Computed values

We ran GGA-PBEsol on a germanium dopant on a silicon site (Ge_{Si}) in HgCu2SiSe4 (Pmn2_1, No. 31) (1 in 4) and found that its substitutional energy is 0.41 eV.
We ran r²SCAN+rVV10 on an aluminum dopant on a scandium site (Al_{Sc}) (site 1 of 2) in ScY3O6 (R-3, No. 148) (1 in 4) and found that its substitutional energy is 1.50 eV.